Calculations on Br₂ oxidation of the Ge–Ge linkage of Ge(GeH₃)(OH)₂-GeH₃ (a molecular model of germanium) in water (extra explicit H2O: 3, etchant: 1 mol/L, mechanism: one-step oxidation) with LC-ωPBE-D3(BJ)/SMD//B3LYP-D4 (remark: this method missed its lab check) yield a Gibbs energy change ΔG for forming the prereaction complex from the separated reactants at 25 °C of 27.0 kJ/mol, a transition-state Gibbs free energy relative to separated reactants, formation of 2 Ge-Br bonds with Ge-Ge and Br-Br cleavage at 25 °C of 95.2 kJ/mol and a relative Gibbs energy of the post-reaction complex (25 °C, separated reactants as zero) of -232.5 kJ/mol.
Calculations on a surface Zr atom (bonded to 6 O and H; 1.8 Å below the adsorbate-free surface's top heavy atom) beside intact adsorbed SiH2(NEt2)2 on hydroxylated monoclinic ZrO₂ (1̄11) facet with 4.5 μ-OH groups per nm² (at a coverage of 0.75/nm²) with r²SCAN ΔSCF on r²SCAN+rVV10 geometries (remark: its lab check passed, but had no case like this; its calibration, in a metal, may not carry over; a bond of the surface opens; less sure for a transition metal in a compound) yield a Zr 3d5/2 binding energy (referenced to the vacuum level of the adsorbate-free surface, calibrated to one measured line) of 186.19 eV.
With r²SCAN-D4//ωB97X-D3(BJ), we obtain for the vapor-phase conversion of RhF₆ to Rh(N(CH₃)₂)F₅ by protonolysis with HN(CH₃)₂ (byproduct HF) (remark: the same calculation in ωB97M-V missed its lab check on transition metals' reaction enthalpies; spin-contaminated) an enthalpy change of the reaction at 298 K of -216.0 kJ/mol.
Calculations on a Zn atom (bonded to 5 O; to 6 O without the defect; 3.68 Å from the defect) at interstitial H (charge -1; as H on metal; nearest metals Zn at 1.7 Å, Zn at 1.7 Å, Ga at 2.6 Å, Ga at 3.0 Å and Zn at 3.4 Å) in Ga-Zn-O in the amorphous phase (Ga:Zn at. ratio 1:1) with HSE06 on r²SCAN geometries (remark: such values missed their lab check; a learned potential made the glass; the structure isn't a minimum in HSE06; usually not the lowest form at this charge) yield an electric quadrupole interaction constant C_Q(⁶⁷Zn) of -32.1 MHz.
Calculations on the recoil ejection of SiCl from the surface of initially bare α-quartz SiO2(0001), closed by siloxane bridges, then modified (added HCl: 0.7 per nm²) (kick along the outward normal to the group SiCl as a whole, which has 3 Si-O bonds to the surface and whose Si lies 1.94 Å below the highest atom, 1.44 nm² cell at 0 K) with RPBE on r²SCAN geometries (remark: not checked against measurements) yield an unrelaxed removal energy of neutral SiCl (all atoms fixed) of 14.26 eV.
Calculations on an O dangling bond (backed by three Hf) with added H near the interface of amorphous HfO2 on monolayer MoS2 (z = 1.5 Å into amorphous HfO₂, with z = 0 at interface 2) with r²SCAN+rVV10 (remark: one site in one model; a lower structure may be missing; not checked against measurements) yield an E_pass with H₂ molecules, EF at midgap of monolayer MoS₂, negative means exothermic of -1.73 eV.
With RPBE, we obtain for aluminum diffusion along the [1̄11]-tilt Σ13 (431) symmetric grain boundary in bcc Mo (remark: the same calculation in r2SCAN missed its lab check) an activation energy for diffusion along [1̄11] (including any defect formation energy) of 2.35 eV, an activation energy for diffusion along [25̄7] (including any defect formation energy) of 2.66 eV, an activation energy in the easiest direction minus the bulk value of -1.63 eV and an activation energy in the easiest direction minus the bulk value, plus the segregation energy of -1.74 eV.
With PBEsol on rescaled r²SCAN geometries, we obtain for the Pt_Ni–N_Ni pair (with N off-center) in NiSi (nickel monosilicide) [Pnma] (MnP-type structure, 96-site supercell) (remark: not checked against measurements; may include binding to the vacancy beside N; only an order of magnitude, with no vibrational entropy) a common logarithm of the equilibrium pair formation constant at 100 °C (pairs over the product of unbound solutes, each normalised per host atom, at infinite dilution) of 4.7 and a common logarithm of the equilibrium pair formation constant at 400 °C (pairs over the product of unbound solutes, each normalised per host atom, at infinite dilution) of 2.8.
Calculations on V_O–B_Si in hafnon (hafnium orthosilicate) (charge 0, spin 1/2, about Cs symmetry, nucleus: Si with 4 O at 1.62 to 1.63 Å, 3.6 Å from the atom with the most spin) with r²SCAN on HSE06 geometries (remark: the isotropic part lacks core polarization) yield a ²⁹Si isotropic hyperfine coupling constant of -13.2 MHz and an anisotropic part b of the silicon-29 hyperfine interaction (where A∥ = a + 2b) of -0.73 MHz.
With HSE06, we obtain for the Asᵢ defect in ZnTe (zinc telluride) [F4̄3m] a closest arsenic–zinc distance, charge state +1 of 2.33 Å and a closest arsenic–zinc distance, charge state -1 of 2.32 Å.
With RPBE//rev-vdW-DF2, we obtain for the reaction N2H4* → 2 NH2* on Rh(100) a reaction barrier measured from the adsorbed reactant of 0.36 eV and an apparent activation barrier, referenced to the gas-phase reactant of -0.39 eV.
Calculations on the Ge-H bond cleavage of cluster GeH₂(SiH₃)-H (SiGe model) by acid hydrolysis, H₃O⁺(aq) (reactants plus 3 explicit H2O, etchant conc. 1 M, direct non-adduct route) with DLPNO-CCSD(T)/CBS//B3LYP-D4 plus ωB97M-V/SMD solvation (remark: this method missed its lab check; ωB97M-V's barriers for Ge and SiGe are far above those from measured etch rates) yield an effective activation Gibbs energy at 25 °C (maximum rise above the lowest preceding minimum, reactants included) of 157.5 kJ/mol and a log10 of the Eyring rate constant per bond (s⁻¹) at 25 °C and 1 M etchant of -14.8.